Q: What does transition-state theory on r2SCAN+rVV10 give for H2 adsorbed on a full inhibitor layer of (diethylamino)trimethylsilane (bound by SiMe3(NEt2) + H* → SiC3H9* + C4H11N; 0.7 per nm²) on methylated amorphous SiO2 (a model of SiOCH), with 2.8 Si-CH3 and 1.4 OH per nm² (1.45 nm² cell) (remark: this method missed its lab check on layers' densities and losses; one patch of a glass that a learned potential made; the slab may have a lower form)?
A: The log10 of the prefactor of molecular desorption in s⁻¹ at 250 °C is 12.7, the common logarithm of k$_{des}$ in s⁻¹ for the molecularly adsorbed species leaving intact at 250 °C is 13.0, the common logarithm of k$_{des}$ in s⁻¹ for the molecularly adsorbed species leaving intact at 350 °C is 12.9 and the common logarithm of k$_{des}$ in s⁻¹ for the molecularly adsorbed species leaving intact at 450 °C is 12.9.

Q: What does transition-state theory on r2SCAN+rVV10 give for H2 adsorbed on fluorine-terminated TiN(111) with fluorine on every site that the next nitrogen layer would occupy (A = 0.93 nm² per cell) (remark: not checked against measurements)?
A: The log10 of the prefactor of molecular desorption in s⁻¹ at 250 °C is 11.3, the common logarithm of k$_{des}$ in s⁻¹ for the molecularly adsorbed species leaving intact at 150 °C is 11.9, the common logarithm of k$_{des}$ in s⁻¹ for the molecularly adsorbed species leaving intact at 250 °C is 11.8, the common logarithm of k$_{des}$ in s⁻¹ for the molecularly adsorbed species leaving intact at 350 °C is 11.7 and the common logarithm of k$_{des}$ in s⁻¹ for the molecularly adsorbed species leaving intact at 450 °C is 11.6.

Task: estimate the transition-state theory on r2SCAN+rVV10 result for H2 adsorbed on a full inhibitor layer of benzenethiol (bound by PhSH → C6H5* + S* + ½ H2; 2.0 per nm²) on clean molybdenum (110) surface (A = 1.54 nm² per cell) (remark: this method missed its lab check on layers' densities and losses).
Answer: log10 of the prefactor of molecular desorption in s⁻¹ at 250 °C 12.7, common logarithm of k$_{des}$ in s⁻¹ for the molecularly adsorbed species leaving intact at 150 °C 12.9, common logarithm of k$_{des}$ in s⁻¹ for the molecularly adsorbed species leaving intact at 250 °C 12.9, common logarithm of k$_{des}$ in s⁻¹ for the molecularly adsorbed species leaving intact at 350 °C 12.8 and common logarithm of k$_{des}$ in s⁻¹ for the molecularly adsorbed species leaving intact at 450 °C 12.8

Q: What does transition-state theory on r2SCAN+rVV10 give for H2 adsorbed on a full inhibitor layer of ethanethiol (bound by EtSH → C2H5S* + ½ H2; 6.3 per nm²) on bare Ru(0001) (1.57 nm² cell) (remark: this method missed its lab check on layers' densities and losses)?
A: The log10 of the prefactor of molecular desorption in s⁻¹ at 250 °C is 11.3, the common logarithm of k$_{des}$ in s⁻¹ for the molecularly adsorbed species leaving intact at 150 °C is 11.9, the common logarithm of k$_{des}$ in s⁻¹ for the molecularly adsorbed species leaving intact at 250 °C is 11.8, the common logarithm of k$_{des}$ in s⁻¹ for the molecularly adsorbed species leaving intact at 350 °C is 11.7 and the common logarithm of k$_{des}$ in s⁻¹ for the molecularly adsorbed species leaving intact at 450 °C is 11.6.

Task: estimate the transition-state theory on r2SCAN+rVV10 result for H2 adsorbed on a full inhibitor layer of pivalic acid (bound by tBuCOOH + OH* → C5H9O2* + H2O; 3.6 per nm²) on amorphous Al$_{2}$O$_{3}$ with 7.2 OH/nm² (A = 1.11 nm² per cell) (remark: this method missed its lab check on layers' densities and losses; one patch of a glass that a learned potential made; the slab has a lower form).
Answer: log10 of the prefactor of molecular desorption in s⁻¹ at 250 °C 11.9, common logarithm of k$_{des}$ in s⁻¹ for the molecularly adsorbed species leaving intact at 150 °C 12.6, common logarithm of k$_{des}$ in s⁻¹ for the molecularly adsorbed species leaving intact at 250 °C 12.5, common logarithm of k$_{des}$ in s⁻¹ for the molecularly adsorbed species leaving intact at 350 °C 12.4 and common logarithm of k$_{des}$ in s⁻¹ for the molecularly adsorbed species leaving intact at 450 °C 12.3

Q: What does transition-state theory on r2SCAN+rVV10 give for H2 adsorbed on clean copper (111) surface (A = 0.88 nm² per cell)?
A: The log10 of the prefactor of molecular desorption in s⁻¹ at 250 °C is 11.4, the common logarithm of k$_{des}$ in s⁻¹ for the molecularly adsorbed species leaving intact at 150 °C is 11.9, the common logarithm of k$_{des}$ in s⁻¹ for the molecularly adsorbed species leaving intact at 250 °C is 11.8, the common logarithm of k$_{des}$ in s⁻¹ for the molecularly adsorbed species leaving intact at 350 °C is 11.7 and the common logarithm of k$_{des}$ in s⁻¹ for the molecularly adsorbed species leaving intact at 450 °C is 11.7.

Q: What does transition-state theory on r2SCAN+rVV10 give for H2 adsorbed on β-Si3N4(0001) with 6.0 OH and 6.0 NH per nm², carrying the product of Ru(dmbd)(CO)3 → Ru(dmbd)(CO)2* + CO (A = 1.50 nm² per cell) (remark: not checked against measurements; the slab has a lower form)?
A: The log10 of the prefactor of molecular desorption in s⁻¹ at 250 °C is 12.7, the common logarithm of k$_{des}$ in s⁻¹ for the molecularly adsorbed species leaving intact at 150 °C is 12.9, the common logarithm of k$_{des}$ in s⁻¹ for the molecularly adsorbed species leaving intact at 250 °C is 12.9, the common logarithm of k$_{des}$ in s⁻¹ for the molecularly adsorbed species leaving intact at 350 °C is 12.9 and the common logarithm of k$_{des}$ in s⁻¹ for the molecularly adsorbed species leaving intact at 450 °C is 12.8.

Q: What does transition-state theory on r2SCAN+rVV10 give for tetrakis(tert-butoxo)hafnium adsorbed on a full inhibitor layer of ethanol (bound by EtOH + OH* → C2H5O* + H2O; 5.9 per nm²), less one molecule per cell, on amorphous HfO$_{2}$ with 6.7 OH/nm² (A = 1.19 nm² per cell) (remark: not checked against measurements; crowded by its periodic images; one patch of a glass that a learned potential made; with estimated vibrations)?
A: The log10 of the prefactor of molecular desorption in s⁻¹ at 250 °C is 20.8.

Q: What does transition-state theory on r2SCAN+rVV10 give for H2 adsorbed on dimerized Si(100)-(2×1) surface saturated with one H atom per dimer atom (A = 1.18 nm² per cell) (remark: not checked against measurements)?
A: The log10 of the prefactor of molecular desorption in s⁻¹ at 250 °C is 12.4, the common logarithm of k$_{des}$ in s⁻¹ for the molecularly adsorbed species leaving intact at 250 °C is 12.9, the common logarithm of k$_{des}$ in s⁻¹ for the molecularly adsorbed species leaving intact at 350 °C is 12.8 and the common logarithm of k$_{des}$ in s⁻¹ for the molecularly adsorbed species leaving intact at 450 °C is 12.7.

Task: estimate the transition-state theory on r2SCAN+rVV10 result for MoCl5 adsorbed on a full inhibitor layer of butylphosphonic acid (bound by BuPO3H2 + OH* → PC4H10O3* + H2O; 4.5 per nm²) on hydroxylated monoclinic ZrO$_{2}$($\bar{1}$11) facet bearing 4.5 bridging OH groups per square nanometer (A = 1.33 nm² per cell) (remark: not checked against measurements; the reference layer relaxed to a lower form; with estimated vibrations).
Answer: log10 of the prefactor of molecular desorption in s⁻¹ at 400 °C 16.5